Simulation summary

Formula  Method  Result
fourfold vacancy beside Sn and Nb in polar HfO2 at Δμ(O) = −3 eV  DFT-HSE06  thermal depth of the first trapped electron 3.37 eV; vertical excitation energy of the first trapped electron to the conduction band edge 4.49 eV; U_eff -0.0486 eV
vacancy on a four-coordinated site in ZrO2 for Δμ(O) = −2 eV  Ours   (r²SCAN, Freysoldt)  thermal depth of the first trapped electron 1.62 eV; first-electron relaxation energy 1.15 eV; vertical excitation energy of the first trapped electron to the conduction band edge 2.77 eV; U_eff 0.372 eV; binding energy 0.000 eV